Q: What does HSE give for oxygen vacancy with incorporated hydrogen near the interface between amorphous ZrO2 and the amorphous Al2O3 beneath it (1.8 angstroms inside the ZrO2 (amorphous) from interface 1) (remark: one site in one model; a lower structure may be missing; the passivant doesn't stay bonded at the defect; its depth differs with its charge; not checked against measurements)?
A: The energy required to remove the H atom to a free neutral atom at fixed defect charge +2 is 0.48 eV, the Eb(H) at EF = EV of a-ZrO2 (vs. free H atom, Eb > 0 means bound) is 4.71 eV and the E_bind of H (isolated-atom reference, positive = stable against loss of the atom), EF at mid-gap of amorphous ZrO2 is 2.18 eV.

Task: estimate the r²SCAN result for a N–Ti defect pair (NO–TiIn) in bixbyite In2O3 (Ia-3) (most stable geometry for each charge state) (remark: not checked against measurements).
Answer: V_rel (q = +2, EF = VBM) -2.4 Å^3, relaxation volume for q = +2, EF at the CBM 8.4 Å^3, minimum dE_f/dε over defect orientations for biaxial tensile strain in the (001) plane, q = +2, EF at the VBM -17 meV/%, maximum dE_f/dε over defect orientations for biaxial tensile strain in the (001) plane, q = +2, EF at the VBM 75 meV/%, minimum ∂E_form/∂ε over orientations, uniaxial tension along [110] with lateral relaxation, charge state +2, Fermi level at Ev -20 meV/% and maximum strain derivative of the defect formation energy over orientations, uniaxial tension along [110], charge state +2, Fermi level at the VBM 44 meV/%

Q: What does PBEsol on HSE06 geometries give for a C–C defect pair (CO–CO) in ordered Hf0.5Zr0.5O2 (Pc) (polar orthorhombic phase, Hf and Zr in alternate (001) planes, charge +1, spin 1/2, on the O site with 2 Hf and 2 Zr at a mean 2.19 Å and the O site with 2 Hf and 2 Zr at a mean 2.19 Å, about C1 symmetry, nucleus: Zr with 5 O at 2.04 to 2.25 Å and 2 C at 2.24 to 2.27 Å, 2.24 Å from the atom with the most spin) (remark: hardly checked against measurements for such a metal; this charge is never the stable one; much of the isotropic part may be the PAW potential's error; the isotropic part is numerically unsure by about 3 MHz; the orbital term is left out, and may be large; the isotropic part lacks core polarization)?
A: The isotropic ⁹¹Zr HFCC is 24.4 MHz.

Task: estimate the HSE result for a S–S defect pair (SO–SO) in α-quartz O2Si (P3221) (charge +1, spin 1/2, about C2 symmetry, nucleus: O with 2 Si at 1.60 to 1.62 Å, 2.89 Å from the atom with the most spin, mean of 2 alike).
Answer: atomic p spin population ρp (PAW sphere) 0.016 electrons

Q: What does r²SCAN give for an O atom (neighbours Zn at 1.90 Å (which has 4 O), Zn at 1.92 Å (4 O), Zn at 2.00 Å (3 O), Zn at 2.00 Å (4 O); 2.61 Å from the defect) at an O vacancy (charge 0; the missing O was bonded to 4 Zn; nearest metals Zn at 1.6 Å, Zn at 1.7 Å, Zn at 1.8 Å, Zn at 2.5 Å and In at 3.0 Å) in amorphous ternary oxide containing indium and zinc in a mole ratio of 1 to 5 (remark: not checked against measurements; a learned potential made the glass; it may ionize in a larger cell; with the core hole its sign may differ)?
A: The initial-state oxygen 1s core-electron binding energy minus its mean value in the film without defects is 0.15 eV and the ΔEB(O 1s, initial state) with respect to the same site in the defect-free cell is 0.33 eV.

Q: What does PBEsol on HSE06 geometries give for an Al–Cl defect pair (AlZr–ClO) in m-O2Zr (charge -1, spin 1/2, on the O site with 3 Zr at a mean 2.09 Å, about C1 symmetry, nucleus: Zr with 6 O at 2.11 to 2.29 Å and 1 Cl at 2.52 Å, with the most spin)?
A: The N↑ − N↓ in the atom's Voronoi cell is 0.265 electrons.

Task: estimate the HSE result for a Si atom (bonded to 3 C at 1.81 to 1.86 Å and 1 Si at 2.37 Å; bonded to the added Si; 1.3 Å into the 4H-SiC from the interface) at Si on C's site (charge +1; spin moment 1 μB; 0.3 Å into the amorphous SiO2 from the interface) in a stack of heterostructure of SiO2 on 4H-SiC with (1-100) substrate orientation (remark: one small model of the interface).
Answer: ground-state IAO charge of Si 0.87 e

Task: estimate the r²SCAN result for defect complex of C_O and H near the interface of amorphous SiO2 on amorphous InGaZnO4 (2.5 angstroms inside the InGaZnO4 (amorphous) from interface 2) (remark: one site in one model; one charge is only metastable; the passivant doesn't stay bonded at the defect; includes a wider rearrangement of the stack; an unsure charge correction; its depth differs with its charge; the same calculation in HSE06 missed its lab check).
Answer: defect level (+5/+4) above EV of a-InGaZnO4 2.54 eV

Task: estimate the r2SCAN+rVV10 result for the short-circuited MoN/wz-Zn0.67Mg0.33O/MoN heterostructure (N-terminated electrodes, all layers (0001)-oriented) (film of 8 cation planes, ordered alloy, rarer cation arranged in zigzag chains, MoN in the NiAs structure strained in-plane to the film, abrupt interfaces and a single domain, plane 1 at the interface P points away from) (remark: not checked against measurements; an electrode reconstructed).
Answer: N(EF) in cation plane 7 0.021 per eV per cation and N(EF) in cation plane 8 0.033 per eV per cation

Task: estimate the r²SCAN result for an O atom (bonded to 3 Ga; 2.67 Å from the defect) at an O vacancy holding two H (charge 0; as two H on metals; the missing O was bonded to 2 In and 2 Ga; nearest metals Ga at 2.0 Å, Ga at 2.0 Å, In at 2.6 Å, In at 2.6 Å and Ga at 3.5 Å) in amorphous ternary oxide containing indium and gallium in a mole ratio of 2 to 1 (remark: not checked against measurements; a learned potential made the glass; with the core hole its sign may differ).
Answer: initial-state oxygen 1s core-electron binding energy minus its mean value in the film without defects 0.24 eV and ΔEB(O 1s, initial state) with respect to the same site in the defect-free cell -0.18 eV

Q: What does r²SCAN give for Ge_i migration in AlCV2 (P63/mmc)?
A: The μ(Ge) at the transition state is 0 μB, the relaxation volume ΔV_rel at the transition state is 15.9 Å^3, the d_min(Ge-Al) at the TS is 2.28 angstrom and the d_min(Ge-V) at the TS is 2.49 angstrom.

Task: estimate the optB88-vdW//rev-vdW-DF2 result for AlCl3* on Al/Ni-terminated NiAl(110) bearing 2.4 pre-adsorbed 1-dimethylamino-2-propoxide (dmap) ligands per nm² (1.64 nm² cell, dmap: 1-dimethylamino-2-propoxide) (remark: the same calculation in rev-vdW-DF2 missed its lab check on clean surfaces; the layer has a lower arrangement that the search missed).
Answer: energy of adsorption (negative = exothermic) -2.21 eV

Q: What does r2SCAN+rVV10 give for one Mg atom on free-standing monolayer 1H-MoTe2 with one Mo vacancy (at the transition state for passing through)?
A: The distance from the sheet's mid-plane is 0.12 angstrom, the Bader effective charge of Mg, positive for electron loss is 1.63 e, the d_min(Mg–Te) is 2.79 angstrom and the deformation energy, E_def, of the 2D sheet is 0.67 eV.

Task: estimate the DFT-LDA result for wurtzite AlN alloyed with Ga and Lu at 4.17% and 4.17% of the cation sites, respectively (fully relaxed, one Al44Ga2Lu2N48 SQS, uniform switching through the layered hexagonal (P6_3/mmc) structure) (remark: not checked against measurements).
Answer: ΔEsw (switching barrier) 196.0 meV per formula unit, relative energy of the reversed state (initial state = 0, dopants not redistributed) 0.8 meV per formula unit and half the switched polarization along c 133.1 μC/cm2

Task: estimate the DD-PBE0 on HSE06 geometries result for a Be–C defect pair (BeB–CN) in hexagonal BN (at the measured lattice, charge 0, spin 1, about C2v symmetry, nucleus: Be with 2 N at 1.51 Å and 1 C at 1.76 Å, part of the defect, 1.76 Å from the atom with the most spin) (remark: the ground state is unsure).
Answer: ⁹Be isotropic hyperfine interaction constant a -5.61 MHz, dipolar hyperfine coupling constant T of ⁹Be (A∥ = a_iso + 2T) -3.07 MHz, beryllium-9 nuclear quadrupole coupling constant (NQCC) -2.72 MHz and N↑ − N↓ in the atom's Voronoi cell 0.180 electrons

Task: estimate the RPBE//r2SCAN+rVV10 result for the reaction Cu(TMEDA)* + Cl* → Cu vacancy + CuCl(TMEDA)(g) (TMEDA = tetramethylethylenediamine) at a top Cu atom (originally bonded to 3 Cl) on (110) facet of CuCl (1.60 nm² supercell) (remark: not checked against measurements; the whole slab distorted, so it may not be the real surface).
Answer: energy change on desorption of the etch product 0.21 eV

Task: estimate the r²SCAN result for Bi on Al's site in α-Al2O3 (R-3c) (net spin 1 μB at charge -1 and 0 μB at charge -2).
Answer: configuration coordinate displacement ΔQ for the -1/-2 transition 2.76 amu^½ Å and ΔR_max between charge states -1 and -2 0.26 angstrom

Task: estimate the HSE06 on r2SCAN geometries result for an O atom (neighbours Ga at 1.84 Å (which has 3 O), Ga at 1.84 Å (4 O), Ga at 1.92 Å (5 O); 3.07 Å from the defect) at an O vacancy (charge +1; the missing O was bonded to 2 Ga and 1 Zn; nearest metals Ga at 1.6 Å, Ga at 2.0 Å, Zn at 2.4 Å, Zn at 3.1 Å and Zn at 3.2 Å) in amorphous ternary oxide containing gallium and zinc in a mole ratio of 1 to 1 (remark: not checked against measurements; a learned potential made the glass; this form is never the stable one in HSE06).
Answer: isotropic component of the ¹⁷O hyperfine tensor -47.1 MHz, smallest-magnitude ¹⁷O A-tensor principal component -34.7 MHz, oxygen-17 principal hyperfine parameter A of intermediate magnitude -35.5 MHz and principal value of A(¹⁷O) with the largest magnitude -71.3 MHz

Q: What does DD-r2SCAN give for As on Ge's site next to C on Ge's site in diamond-cubic Ge (Fd-3m) (net spin 1 μB at charge 0 and 0 μB at charge -1) (remark: the pair isn't bound at some charges; such values missed their lab check)?
A: The lattice relaxation energy in charge state 0, starting from the relaxed structure of charge state -1 is 0.13 eV, the Huang–Rhys factor for lattice relaxation after the charge-state change -1 → 0, evaluated in charge state 0 is 5.6, the effective mode energy in charge state 0, one-dimensional 0/-1 configuration coordinate is 23 meV, the lattice relaxation energy in charge state -1, starting from the relaxed structure of charge state 0 is 0.11 eV, the Huang–Rhys factor for lattice relaxation after the charge-state change 0 → -1, evaluated in charge state -1 is 4.9 and the effective mode energy in charge state -1, one-dimensional 0/-1 configuration coordinate is 22 meV.

Task: estimate the RPBE result for the W adatom on the Si-terminated (112) surface of C11b WSi2 (surface atoms displaced to the lowest-energy structure found in the as-cut cell) (remark: the same calculation in r2SCAN missed its lab check on pure metals' adatoms; its lowest form is W on Si's site plus Si adatom; a lower path may exist; may depend on the cell's size; uses lower magnetic states in which it wasn't relaxed; this form of the face wouldn't be stable in equilibrium; may not be converged with the cell's size).
Answer: total activation energy of diffusion (E_form + E_mig) in the [11-1] direction, stoichiometric crystal at 300 °C 3.61 eV and diffusion activation energy Q = E_f + Em across [11-1], stoichiometric crystal at 300 °C 3.54 eV

Task: estimate the binary-encounter-Bethe (BEB) theory on G0W0 levels//ωB97X-D3(BJ) result for gaseous AlMe2(CH2Ph) (name: (benzyl)dimethylaluminium) (remark: not checked against measurements).
Answer: total electron impact ionisation cross-section at 70 eV 27.1 Å², total electron impact ionisation cross-section at 100 eV 25.9 Å², total electron impact ionisation cross-section at 200 eV 20.1 Å², total electron impact ionisation cross-section at 500 eV 11.5 Å² and total electron impact ionisation cross-section at 1000 eV 6.94 Å²

Q: What does transition-state theory on RPBE//r2SCAN+rVV10 give for the reaction MeOH → OMe* + H* (dissociative adsorption) on GaAs(110) surface without adsorbates (1.35 nm² supercell) (remark: r2SCAN+rVV10 missed its lab check on barriers)?
A: The base-10 logarithm of the per-site rate (s⁻¹, per free site) of barrier crossing from the gas at 1 Torr and 100 °C is -11.5, the base-10 logarithm of the per-site rate (s⁻¹, per free site) of barrier crossing from the gas at 1 Torr and 200 °C is -8.8, the base-10 logarithm of the per-site rate (s⁻¹, per free site) of barrier crossing from the gas at 1 Torr and 300 °C is -6.9, the base-10 logarithm of the per-site rate (s⁻¹, per free site) of barrier crossing from the gas at 1 Torr and 400 °C is -5.6, the log10 of the rate constant in s⁻¹ from the adsorbed state at 100 °C is -3.5 and the log10 of the rate constant in s⁻¹ from the adsorbed state at 200 °C is -0.1.

Task: estimate the HISS result for substitutional Ir on the Ga site (IrGa) in 3C-GaP (total magnetic moment 0 μB for q = 0 and 1 μB for q = -1, metastable configuration at q = -1) (remark: the spin is unsure; such values missed their lab check).
Answer: lattice relaxation energy in charge state 0, starting from the relaxed structure of charge state -1 0.18 eV, Huang–Rhys factor for lattice relaxation after the charge-state change -1 → 0, evaluated in charge state 0 8.5, effective mode energy in charge state 0, one-dimensional 0/-1 configuration coordinate 20 meV, lattice relaxation energy in charge state -1, starting from the relaxed structure of charge state 0 0.18 eV, Huang–Rhys factor for lattice relaxation after the charge-state change 0 → -1, evaluated in charge state -1 8.2 and effective mode energy in charge state -1, one-dimensional 0/-1 configuration coordinate 20 meV

Task: estimate the r²SCAN result for a free-standing 4.01 nm thick (110) film of RuAl (Pm-3m) (19 atomic layers, 300 K, current along [1-10]) (remark: not checked against measurements; a slightly lower magnetic state may exist).
Answer: Sharvin conductance per unit width 51.2 G₀/nm, Sharvin conductance per unit cross section GSh/A 0.990 ×10¹⁵ S/m², ballistic G/A as a fraction of the bulk value 0.727 and CRTA conductivity divided by the bulk value at identical τ 0.592

Q: What does r2SCAN+rVV10 give for a surface Co atom (bonded to 9 Co, and to C of the adsorbate; level with the adsorbate-free surface's top heavy atom; one of 2 alike) beside intact adsorbed C2H4 on bare Co(0001) (coverage 1.19 per nm²)?
A: The Co-Co bond length (min) is 2.41 angstrom, the longest Co-Co bond distance is 2.52 angstrom and the Co–C(ads) bond length is 2.24 angstrom.

Q: What does harmonic transition-state theory on optB88-vdW//rev-vdW-DF2 give for the reaction NO* → N* + O* on Al/Cu-terminated θ-CuAl2(101) (remark: the same calculation in rev-vdW-DF2 missed its lab check on barriers)?
A: The log10(kf/s⁻¹) at 200 °C is 12.9, the log10(kf/s⁻¹) at 300 °C is 12.9 and the log10(kf/s⁻¹) at 400 °C is 13.0.

Q: What does HSE give for V_N near the Si3N4/Al0.25Ga0.75N interface on the polar faces of Al0.25Ga0.75N (0.8 Å into the Al0.25Ga0.75N from interface 2, the N face, (000-1), of Al0.25Ga0.75N against Si3N4, total charge +1, reaction: the N vacancy + H2 → 2 H on its cations) (remark: one path at one site in one model; the start was held apart, and is no minimum; the H2 is bound to the site; a doubtful saddle; no saddle lies above both ends; the climb out of an intermediate well exceeds this barrier; more than one step, with one saddle converged; not checked against measurements)?
A: The forward activation energy is 0.00 eV.

Task: estimate the RPBE on r2SCAN+rVV10 geometries result for one Pt atom on free-standing monolayer 1H-MoS2 with two S vacancies, one in each face and as close as they can be, at 4% biaxial tension (remark: not checked against measurements; may not be converged; leaving the opening costs more).
Answer: permeation barrier across the sheet, referenced to the landing site 0.73 eV

Task: estimate the r²SCAN result for Co on Y's site in cubic Y2O3 (Ia-3) (on the Y site with 6 O neighbours at a mean 2.28 Å, net spin 3 μB at charge -1 and 2 μB at charge -2, in a metastable form at charge -1) (remark: a real capture probably passes through an excited state; one vibration describes it poorly; the carrier changes its orbital on the way; the host also self-traps holes; from an extrapolated curve; such barriers missed their lab check, and real ones can be far lower).
Answer: ΔEb for hole capture, q = -2 (classical, from potential energy curves along the configuration coordinate) 1.87 eV and hole capture barrier from Marcus theory (initial charge state -2) 1.08 eV

Task: estimate the GGA-PBEsol result for an SnS-type monolayer of SiGeSeTe (Si and Se above, Ge and Te below) (in a form with the polar displacement along the diagonal, on its own relaxed lattice) (remark: not checked against measurements; the gap closes away from the polar form, so it's sensitive to the k-mesh; the gap closes, so it's sensitive to the k-mesh).
Answer: energy measured from that of the polar phase 20.80 meV per 4-atom cell

Q: What does HSE give for an In atom (bonded to 4 O at 2.06 to 2.22 Å and 1 N at 2.16 Å; bonded to the added N; 6.4 Å into the amorphous In3GaZn2O8 from the interface) at an O vacancy with added N (charge -1; 6.8 Å into the amorphous In3GaZn2O8 from the interface) in a stack of amorphous Al2O3 on amorphous In3GaZn2O8 (remark: one small model of the interface; includes a wider rearrangement of the stack)?
A: The ground-state IAO charge of In is 1.12 e.

Task: estimate the HSE06 on r2SCAN geometries result for an O atom (bonded to 3 In and 1 Ga at 1.99 to 2.23 Å) in InGaZnO4 (amorphous, quench rate = 3 K/ps) (pristine structure from quench run 6) (remark: such values missed their lab check; a learned potential made the glass).
Answer: ¹⁷O quadrupolar coupling constant C_Q 2.61 MHz